DFT results

Formula  Space group  Case  Method  Lattice constant a [Å]  Lattice constant c [Å]  Mean distance from the doped site to its 16 nearest neighbours [Å]  Change in volume per atom [%]
Rh2Ti2La  #139  Ba dopant on a La site (Ba_La), sublattice concentration 1/5  DFT (r2SCAN)  4.305  10.90  3.437  1.282